First-principles data

CuPd6Nb (P4/mmm), neutral V_Pd defect (next to 4 Nb and 8 Pd), 32 atoms per supercell, pure elements as reference | DFT (LDA) (remark: doubtful: it includes the strain energy of another functional's geometry) | formation energy: 2.24 eV
Ta2Mo2CN (P-3m1), (11-20) surface, 9.3 Å film | optB88-vdW | average DOS within approximately ±0.2 eV of the Fermi level: 0.607 states/eV per atom